{"compound": "La4As3Se", "space_group": "Pmmm", "method": "r²SCAN+rVV10", "field gradient Vzz (Se) [×10²¹ V/m²]": -1.38, "field gradient's asymmetry (Se)": 0.75}
{"compound": "Rb3AsSe4", "space_group": "Pnma", "method": "r²SCAN+rVV10", "field gradient Vzz (As) [×10²¹ V/m²]": 2.07, "field gradient's asymmetry (As)": 0.88, "quadrupole coupling size (As) [MHz]": 15.6, "highest NQR line (As) [MHz]": 8.74}
{"compound": "Ba5SrAu3", "space_group": "P2/m", "method": "r²SCAN", "field gradient Vzz (Sr) [×10²¹ V/m²]": 5.20, "field gradient's asymmetry (Sr)": 0.71, "quadrupole coupling size (Sr) [MHz]": 38.3, "highest NQR line (Sr) [MHz]": 6.12}
{"compound": "HfTi2InN", "space_group": "P4/mmm", "method": "r²SCAN", "field gradient Vzz (Hf) [×10²¹ V/m²]": -28.1, "field gradient's asymmetry (Hf)": 0.04, "quadrupole coupling size (Hf) [MHz]": 2291, "highest NQR line (Hf) [MHz]": 491, "field gradient Vzz (Ti) [×10²¹ V/m²]": -7.73, "field gradient's asymmetry (Ti)": 0.43}